With GW (G0W0 from r2SCAN), we obtain for SnH2F2 (P2_1) a calculated maximum bandgap in the neighbourhood of the Fermi energy of 5.919 eV and a calculated energy gap between occupied and unoccupied states of 5.919 eV.